{"formula": "fluorinated (001)-oriented m-HfO₂ slab with 7.6 bridge-bonded F atoms per nm²", "case": "F atom (bonded to C; F-C 1.37 Å; one of 3 alike) of intact adsorbed hexafluoroacetylacetone (enol), at a coverage of 0.95/nm²", "xc": "r2SCAN on r2SCAN+rVV10 geometries", "remark": "one of several forms of this termination; the surface is metastable, as it has a lower form; at best metastable, as a reacted form is lower", "Bader charge on F in the ground state [e]": -0.67, "Bader charge of F with the core hole (hole charge included) [e]": 0.05, "number of electrons gained by the adsorbate on core-hole formation from Bader analysis, which overestimates the charge transfer": 0.10, "range of initial-state F 1s core-level shifts among like atoms (max − min) [eV]": 0.07}
{"formula": "clean rutile TiO₂(110)", "case": "F atom (in F4Mo; bonded to Mo; F-Mo 1.91 Å) of reacted MoF6 (split into F4MoO (with O from the slab, on O and Ti) and 2 × F (on Ti)), at a coverage of 0.87/nm²", "xc": "r2SCAN on r2SCAN+rVV10 geometries", "remark": "other products may be lower", "Bader charge on F in the ground state [e]": -0.63, "Bader charge of F with the core hole (hole charge included) [e]": 0.03, "number of electrons gained by the adsorbate on core-hole formation from Bader analysis, which overestimates the charge transfer": 0.36}
{"formula": "bare InAs(110) surface", "case": "F atom (in F5W; bonded to W; F-W 1.90 Å; one of 4 alike) of the adsorbed product of the step WF6 → WF5* + F*, at a coverage of 0.64/nm²", "xc": "r2SCAN on r2SCAN+rVV10 geometries", "remark": "the product may have lower forms", "Bader charge on F in the ground state [e]": -0.68, "range of initial-state F 1s core-level shifts among like atoms (max − min) [eV]": 0.31}
{"formula": "bare TiN(100) surface", "case": "F atom (bonded to C, and to Ti of the surface; one of 2 alike) of intact adsorbed CH2F2, at a coverage of 0.86/nm²", "xc": "r2SCAN on r2SCAN+rVV10 geometries", "remark": "the hole is probably overscreened in this small cell", "Bader charge of F with the core hole (hole charge included) [e]": -0.05, "number of electrons gained by the adsorbate on core-hole formation from Bader analysis, which overestimates the charge transfer": 0.61}
{"formula": "clean rutile SnO₂(110)", "case": "F atom (in F5Mo; bonded to Mo, and to Sn of the surface) of reacted MoF6 (split into F5Mo (on O and Sn) and F (on Sn)), at a coverage of 0.78/nm²", "xc": "r2SCAN on r2SCAN+rVV10 geometries", "remark": "other products may be lower", "Bader charge on F in the ground state [e]": -0.71}
{"formula": "an extra F atom in amorphous Hf41Si11N48", "case": "in one cell, at the most stable site, with nearby atoms Hf 2.10, Hf 2.15, N 2.67 Å away", "xc": "DFT (r2SCAN)", "remark": "a learned potential made the glass", "QTAIM charge on F [e]": -0.81, "estimated partial volume per F atom [Å3]": 0.5, "largest displacement of any host atom (here Hf) [Å]": 0.46}
{"formula": "beta-Ga2O3", "sg": "C2/m", "case": "F on O's site next to Zn on Ga's site, charge 0, on the O site with 3 Ga at 1.84 to 1.94 Å and the Ga site with 4 O at 1.84 to 1.87 Å, atom: F with 2 Ga at 2.06 Å, 1 Zn at 2.09 Å and 1 O at 2.57 Å, part of the defect", "xc": "DFT (r2SCAN)", "ground-state Bader charge of F [e]": -0.79}
{"formula": "CaF2", "sg": "Fm-3m", "case": "Na on Ca's site next to interstitial H, charge 0", "xc": "DFT (r2SCAN)", "q_Bader(F) averaged over 2 atoms 1.6 Å from the defect center [e]": -0.81, "q_Bader(F) averaged over 4 atoms 2.5 Å from the defect center [e]": -0.85, "q_Bader(F) averaged over 2 atoms 3.1 Å from the defect center [e]": -0.84, "Bader atomic charge at a single Ca site (distance to defect centre: 3.4 Å) [e]": 1.68, "Bader atomic charge at a single Ca site (distance to defect centre: 3.5 Å) [e]": 1.70, "q_Bader(F) averaged over 4 atoms 3.9 Å from the defect center [e]": -0.85}